DFT results

crystal, symmetry, method, energy offset between the first and second valence bands [eV]
AuLaS2, P2_1/m, r2SCAN+rVV10, 0.66
RbSmCdSe3, Cmcm, r2SCAN+rVV10, 0.00
CdAlRhS4, P4122, r²SCAN, 0.00
CeCdI6, P-31m, r2SCAN+rVV10, 0.25
C18H32N8O6PtS4, P-1, r2SCAN+rVV10, 0.01
BaLi2CsCl5, P4/mmm, r2SCAN+rVV10, 0.00
C10H9ClO2, P-1, r2SCAN+rVV10, 0.15
RbSbAs2O8, R-3, r²SCAN, 0.00
TiInPSe5, C2/m, r2SCAN+rVV10, 0.19
Na4(SeO4)2·3H2O, Fdd2, r²SCAN, 0.00
Bi3Al2K3, Cmcm, r2SCAN+rVV10, 0.26
Cd4KSbP2, R-3m, r2SCAN+rVV10, 0.00